| Crystal | Symmetry | System | Method | Remark | Result |
|---|---|---|---|---|---|
| three-coordinated Si defect (2 × Si, 1 × O neighbors) near the interface of Si(001) with Al<sub>2</sub>O<sub>3</sub> | - | 0.6 Å into the Si from interface 1, the upper (001) face of Si against Al2O3, total charge 0, reaction: among the atoms of Si-H + HCl, a step that breaks Si-H and O-H and forms Si-Cl, Al-O and H-H | r2SCAN + transition-state theory with a kT/h prefactor | one path at one site in one model; a more direct path may be much lower; not checked against measurements | log10 of the ZPE-corrected forward rate constant in s⁻¹ at 125 °C 0.4; log10 of the ZPE-corrected forward rate constant in s⁻¹ at 400 °C 5.7 |
| amorphous In-Zn oxide (In:Zn = 5:1) | - | O atom (bonded to 3 In; 3.52 Å from the defect) at an O vacancy holding two H (charge +2; as one H on metal and a hydroxyl; the missing O was bonded to 3 In; nearest metals In at 2.0 Å, In at 2.1 Å, In at 2.3 Å, Zn at 3.4 Å and In at 3.6 Å) | LAK on r2SCAN geometries | such values missed their lab check; a learned potential made the glass | electric quadrupole coupling constant C_Q of the O-17 nucleus 3.41 MHz |
| hydroxylated α-Al2O3(0001), with 5.1 terminal OH and 5.1 bridging OH per nm² | - | reaction O-H* + ZrCl4 → O-ZrCl3* + HCl (first ligand exchange), 1.37 nm² cell | rev-vdW-DF2//r2SCAN+rVV10 | not checked against measurements | final-state energy with the by-product desorbed, referenced to the isolated reactants -0.48 eV; reaction energy from isolated reactants to adsorbed products (before desorption) -0.80 eV; energy of desorption of the volatile reaction product 0.33 eV |
| the reaction SiI2CH2CHCH2* → CH2CHCH2* + SiI2* on Co/Si-terminated CoSi2(110) | - | - | rev-vdW-DF2 | not checked against measurements; an adsorbate has partly split | ΔE<sub>r</sub> (each adsorbed species calculated separately) 0.41 eV |
| ordered Hf<sub>0.5</sub>Zr<sub>0.5</sub>O<sub>2</sub> | Pc, No. 7 | complex of gallium on the hafnium site and fluorine on the oxygen site (Ga<sub>Hf</sub>–F<sub>O</sub>), polar orthorhombic phase, Hf and Zr in alternate (001) planes, charge -1, spin 1/2, on the O site with 2 Hf and 1 Zr at a mean 2.11 Å, about C1 symmetry, nucleus: Ga with 3 O at 1.97 to 2.00 Å, part of the defect and with the most spin | HSE | this charge is never the stable one | nuclear quadrupole coupling constant (NQCC) of gallium-69 17.9 MHz; η<sub>EFG</sub> 0.86; integrated spin magnetization in the atom's Voronoi volume 0.505 electrons; N<sub>s</sub>↑ − N<sub>s</sub>↓ in the atom's PAW sphere 0.369 electrons; p contribution to the site's PAW-sphere spin magnetisation 0.080 electrons; N<sub>d</sub>↑ − N<sub>d</sub>↓ in the atom's PAW sphere 0.002 electrons |
| NiSi<sub>2</sub> growth by thermal ALD from nickel N,N'-dimethylacetamidinate, Ni(Me-amd)2, and then SiH<sub>3</sub>N(CH<sub>3</sub>)<sub>2</sub> on silicon-terminated NiSi<sub>2</sub>(111) | - | doses: 10 Pa for 2 s then 100 Pa for 10 s, with 5 s purges, Me-amd: N,N'-dimethylacetamidinate | a mean-field microkinetic model on RPBE//rev-vdW-DF2 (worse than guessing on published processes) | this model missed its lab check; growth from the precursor alone may be false; the precursor already loosens a ligand as it lands; the model has no sink for the precursor's carbon, so any that stays limits growth; saturation is unsure, as dense layers rebuild the surface; no growth of NiSi2, with solid C favoured; that may be false, as this functional puts deposition too far uphill | net growth per cycle (GPC) of Ni at 300 °C 0.00 atoms/nm²; net growth per cycle (GPC) of Si at 300 °C 0.00 atoms/nm² |
| dysprosium sesquioxide | Ia-3, No. 206 | lithium on the dysprosium site (Li<sub>Dy</sub>), 8a site, CN = 6 (O), d<sub>avg</sub> = 2.28 Å | G0W0@r2SCAN + r2SCAN relaxation energies | the host's gap may be too narrow; the carriers probably lie mostly on the host's atoms; not converged with the cell's size; not checked against measurements; 4f levels left out | double donor level (+/2+) above E<sub>v</sub> 1.32 eV |
| unfunctionalized ZrN(100) | - | ordered monolayer of the thiol C10H5F17S (R-SH → RS* + ½ H2, R = 1H,1H,2H,2H-perfluorodecyl), surface density 3.18 molecules per nm², 2 in each cell | optB88-vdW on rev-vdW-DF2 geometries | this kind of calculation missed its lab check; such changes were mostly too negative; noisy by about 0.05 eV | coating-induced work function change 2.12 eV |